First-principles data

Within PET-OMAD-S (machine-learned potential), BiGaINa [No. 186] is found to have an E$_{f}$ of 0.05 eV/atom.